First-principles data

compound & space group & theory & result \\
\hline
CoCu5 & Cmmm & DFT (PBEsol) & bulk modulus 174 GPa \\
ordered Ta0.5Nb0.5SSe & P3m1 & r²SCAN+D3(BJ) & density of states within about 0.2 eV of the Fermi level 0.835 states/eV per atom \\
LiFeF4 & I-4 & DFT (r2SCAN) & lowest optical phonon at the zone centre (negative if imaginary) 15.83 cm⁻¹ \\
Ca2MgPAs & Cmc2_1 & DFT-LDA & electron effective mass 0.33 m_e \\